compound	symmetry	method	result
C16H13Cl2FN2OS	P-1, No. 2	r²SCAN + spin-orbit coupling	hole-band spin splitting 0.00 meV; α (VB spin splitting) 0.00 eV Å; SOC-induced conduction-band spin splitting 0.00 meV; CB spin-splitting coefficient α 0.00 eV Å
InCrO4F	C2/m, No. 12	r²SCAN + spin-orbit coupling	hole-band spin splitting 0.00 meV; α (VB spin splitting) 0.00 eV Å; SOC-induced conduction-band spin splitting 0.00 meV; CB spin-splitting coefficient α 0.00 eV Å
lutetium orthoaluminate	I4/mcm, No. 140	r²SCAN + spin-orbit coupling	hole-band spin splitting 0.00 meV; α (VB spin splitting) 0.00 eV Å; SOC-induced conduction-band spin splitting 0.00 meV; CB spin-splitting coefficient α 0.00 eV Å
Al2Se2S	Imm2, No. 44	r²SCAN + spin-orbit coupling	hole-band spin splitting 0.00 meV; SOC-induced conduction-band spin splitting 0.00 meV
RbAg2PS4	I-42m, No. 121	r²SCAN + spin-orbit coupling	hole-band spin splitting 0.00 meV; SOC-induced conduction-band spin splitting 0.00 meV
Na2CdSnBr6	R3	r²SCAN + spin-orbit coupling	hole-band spin splitting 6 meV; α (VB spin splitting) 0.12 eV Å; SOC-induced conduction-band spin splitting 0.00 meV; CB spin-splitting coefficient α 0.08 eV Å
NaCa2Si3O8(OH)	P-1, No. 2	r²SCAN + spin-orbit coupling	hole-band spin splitting 0.00 meV; α (VB spin splitting) 0.00 eV Å; SOC-induced conduction-band spin splitting 0.00 meV; CB spin-splitting coefficient α 0.00 eV Å
Sr2InSbO6	C2/m, No. 12	r²SCAN + spin-orbit coupling	hole-band spin splitting 0.00 meV; α (VB spin splitting) 0.00 eV Å; SOC-induced conduction-band spin splitting 0.00 meV; CB spin-splitting coefficient α 0.00 eV Å
K2AgVS4 (potassium silver vanadium sulfide)	Fddd, No. 70	r²SCAN + spin-orbit coupling	hole-band spin splitting 0.00 meV; α (VB spin splitting) 0.00 eV Å; SOC-induced conduction-band spin splitting 0.00 meV; CB spin-splitting coefficient α 0.00 eV Å
C12H18MoN6O3	R-3, No. 148	r²SCAN + spin-orbit coupling	hole-band spin splitting 0.00 meV; α (VB spin splitting) 0.00 eV Å; SOC-induced conduction-band spin splitting 0.00 meV; CB spin-splitting coefficient α 0.00 eV Å
calcium carbonate	Ama2, No. 40	r²SCAN + spin-orbit coupling	hole-band spin splitting 0.00 meV; SOC-induced conduction-band spin splitting 0.00 meV
PbAlF5 (lead aluminum fluoride)	I4/m, No. 87	r²SCAN + spin-orbit coupling	hole-band spin splitting 0.00 meV; α (VB spin splitting) 0.00 eV Å; SOC-induced conduction-band spin splitting 0.00 meV; CB spin-splitting coefficient α 0.00 eV Å
K2SrZn2O4 (potassium strontium zinc oxide)	C2/m, No. 12	r²SCAN + spin-orbit coupling	hole-band spin splitting 0.00 meV; α (VB spin splitting) 0.00 eV Å; SOC-induced conduction-band spin splitting 0.00 meV; CB spin-splitting coefficient α 0.00 eV Å
Sn2SeS3	Pm, No. 6	r²SCAN + spin-orbit coupling	hole-band spin splitting 9 meV; α (VB spin splitting) 0.38 eV Å; SOC-induced conduction-band spin splitting 2 meV
K2Mo3As4O20	C2/c, No. 15	r²SCAN + spin-orbit coupling	hole-band spin splitting 0.00 meV; α (VB spin splitting) 0.00 eV Å; SOC-induced conduction-band spin splitting 0.00 meV; CB spin-splitting coefficient α 0.00 eV Å
CsMgScBr6 (cesium magnesium scandium bromide)	P312, No. 149	r²SCAN + spin-orbit coupling	hole-band spin splitting 0.00 meV; SOC-induced conduction-band spin splitting 0.00 meV
molybdic anhydride	Pc, No. 7	r²SCAN + spin-orbit coupling	hole-band spin splitting 0.00 meV; SOC-induced conduction-band spin splitting 140 meV
C22H40N2O4	P-1	r²SCAN + spin-orbit coupling	hole-band spin splitting 0.00 meV; α (VB spin splitting) 0.00 eV Å; SOC-induced conduction-band spin splitting 0.00 meV; CB spin-splitting coefficient α 0.00 eV Å
K3RhO4	P-1	r²SCAN + spin-orbit coupling	hole-band spin splitting 0.00 meV; α (VB spin splitting) 0.00 eV Å; SOC-induced conduction-band spin splitting 0.00 meV; CB spin-splitting coefficient α 0.00 eV Å
magnesium wolframate	P2/c, No. 13	r²SCAN + spin-orbit coupling	hole-band spin splitting 0.00 meV; α (VB spin splitting) 0.00 eV Å; SOC-induced conduction-band spin splitting 0.00 meV; CB spin-splitting coefficient α 0.00 eV Å
KCu2NbSe4	Ama2	r²SCAN + spin-orbit coupling	hole-band spin splitting 0.00 meV; SOC-induced conduction-band spin splitting 1 meV
Cs3NaGe4 (cesium sodium germanide)	Cmcm, No. 63	r²SCAN + spin-orbit coupling	hole-band spin splitting 0.00 meV; α (VB spin splitting) 0.00 eV Å; SOC-induced conduction-band spin splitting 0.00 meV; CB spin-splitting coefficient α 0.00 eV Å
AuN2Te	P-1, No. 2	r²SCAN + spin-orbit coupling	hole-band spin splitting 0.00 meV; α (VB spin splitting) 0.00 eV Å; SOC-induced conduction-band spin splitting 0.00 meV; CB spin-splitting coefficient α 0.00 eV Å
C2H6N8O3	P-1	r²SCAN + spin-orbit coupling	hole-band spin splitting 0.00 meV; α (VB spin splitting) 0.00 eV Å; SOC-induced conduction-band spin splitting 0.00 meV; CB spin-splitting coefficient α 0.00 eV Å
sodium acid sulfate	P21/c, No. 14	r²SCAN + spin-orbit coupling	hole-band spin splitting 0.00 meV; α (VB spin splitting) 0.00 eV Å; SOC-induced conduction-band spin splitting 0.00 meV; CB spin-splitting coefficient α 0.00 eV Å
Cs4IBr3	Cmmm	r²SCAN + spin-orbit coupling	hole-band spin splitting 0.00 meV; α (VB spin splitting) 0.00 eV Å; SOC-induced conduction-band spin splitting 0.00 meV; CB spin-splitting coefficient α 0.00 eV Å
Cs4Al2S5 (cesium aluminum sulfide)	P-1, No. 2	r²SCAN + spin-orbit coupling	hole-band spin splitting 0.00 meV; α (VB spin splitting) 0.00 eV Å; SOC-induced conduction-band spin splitting 0.00 meV; CB spin-splitting coefficient α 0.00 eV Å
K2ZrI2Cl4	I4/mmm, No. 139	r²SCAN + spin-orbit coupling	hole-band spin splitting 0.00 meV; α (VB spin splitting) 0.00 eV Å; SOC-induced conduction-band spin splitting 0.00 meV; CB spin-splitting coefficient α 0.00 eV Å
AgScSe2 (silver scandium selenide)	P212121, No. 19	r²SCAN + spin-orbit coupling	hole-band spin splitting 0.00 meV; α (VB spin splitting) 0.09 eV Å; SOC-induced conduction-band spin splitting 0.00 meV
C15H13IN2OS	P-1, No. 2	r²SCAN + spin-orbit coupling	hole-band spin splitting 0.00 meV; α (VB spin splitting) 0.00 eV Å; SOC-induced conduction-band spin splitting 0.00 meV; CB spin-splitting coefficient α 0.00 eV Å
La2GeTaN5	Cmc21, No. 36	r²SCAN + spin-orbit coupling	hole-band spin splitting 12 meV; SOC-induced conduction-band spin splitting 0.00 meV; CB spin-splitting coefficient α 0.10 eV Å
NaBa4B3N6	Im-3m, No. 229	r²SCAN + spin-orbit coupling	hole-band spin splitting 0.00 meV; α (VB spin splitting) 0.00 eV Å; SOC-induced conduction-band spin splitting 0.00 meV; CB spin-splitting coefficient α 0.00 eV Å